First-principles data

Compound  System  Functional  Remark  Enthalpy of mixing from the two-dimensional end members InS and GaS of the same structure type [meV/atom]
In2GaS3  nanosheet  DFT (PBE)  doubtful: the cell and its end members may not have kept one structure  6.714